Computed values

Ca2NH in Fd-3m, (110) surface, 8.8 Å film by PET-OMat-S (machine-learned potential) -> surface energy 1.14 J/m2
zirconium nitride (Zr4N3) in I4/mmm, (1 0 0)-oriented surface, 9.1 Å film by LDA (remark: doubtful: it includes the strain energy of another functional's geometry) -> surface energy 1.96 J/m2
VPd5 in Cmmm, (010) surface, 11.4 Å film by r²SCAN+rVV10 (remark: doubtful: it includes the strain energy of another functional's geometry) -> surface energy 1.85 J/m2
Ti-Ta compound TiTa2 in I4/mmm, (1 1 0)-oriented surface, 13.9 Å film by vdW-DF-C09 -> surface energy 2.64 J/m2
copper(III) oxide(0 1 0) slab in Fdd2, 5.9 Å film by r²SCAN -> surface energy 1.33 J/m2
Rb-Na-Bi compound RbNa2Bi in Fm-3m, (1 1 0)-oriented surface, 11.3 Å film by PBEsol -> surface energy 0.28 J/m2
Pd-Zn-Al compound Pd2Zn3Al2 in C2/m, (0 0 1)-oriented surface, 12.6 Å film by LDA (remark: doubtful: it includes the strain energy of another functional's geometry) -> surface energy 1.81 J/m2
indium(0 0 1) slab in P4132, 8.1 Å film by HSE06 (remark: doubtful: it includes the strain energy of another functional's geometry) -> surface energy 0.33 J/m2; vs measured: In (I4/mmm): mean surface energy = 0.63 J/m² (generally measured just below the melting point)
Np-Ni-In compound Np2Ni2In in P4/mbm, (1 0 0)-oriented surface, 3.5 Å film by LDA+SOC (remark: not the ground state; doubtful: it includes the strain energy of another functional's geometry) -> surface energy 1.80 J/m2
Ga2BAs2Sb(1 0 0) slab in Imm2, 3.9 Å film by HSEsol+SOC (remark: doubtful: it includes the strain energy of another functional's geometry) -> surface energy 0.65 J/m2
calcium platinum phosphide (CaPtP) in P63/mmc, (11-20)-oriented surface, 8.0 Å film by HSE06 (remark: doubtful: it includes the strain energy of another functional's geometry) -> surface energy 1.22 J/m2
Nb2RhCo2 in P4/mbm, (100) surface, 10.1 Å film by SevenNet-0 (machine-learned potential) -> surface energy 2.02 J/m2
Th-Ni-Al compound ThNiAl in P-62m, (10-10)-oriented surface, 12.0 Å film by rVV10 (remark: doubtful: it includes the strain energy of another functional's geometry) -> surface energy 1.63 J/m2
YH2Cl(11-20) slab in P6/mmm, 3.8 Å film by PET-MAD-S 1.6 (machine-learned potential) -> surface energy 0.44 J/m2
Cu-Al compound CuAl4 in R-3m, (10-11)-oriented surface, 12.1 Å film by LDA (remark: doubtful: it includes the strain energy of another functional's geometry) -> surface energy 1.10 J/m2
Pb2CdSTe2 in P-3m1, (11-20) surface, 4.3 Å film by PET-MAD-S 1.6 (machine-learned potential) -> surface energy 0.13 J/m2